Computed values

- thermal ALD of PtSi on Si-terminated PtSi(011) (axes b < a < c) from Pt(CH3)2(cod), then SiH2Cl2, doses: 10 Pa for 2 s then 100 Pa for 10 s, with 5 s purges, cod: 1,5-cyclooctadiene: a mean-field microkinetic model on optB88-vdW//rev-vdW-DF2 (worse than guessing on published processes) (remark: this model missed its lab check; growth from the precursor alone may be false; the model has no sink for the precursor's carbon, so any that stays limits growth; some by-products' volatility is assumed; saturation is unsure, as dense layers rebuild the surface; no growth of PtSi, with solid SiC favoured; that may be false, as this functional puts deposition too far uphill) net number of Pt atoms deposited per unit area per cycle at 100 °C 0.00 atoms/nm², net number of Si atoms deposited per unit area per cycle at 100 °C 0.00 atoms/nm²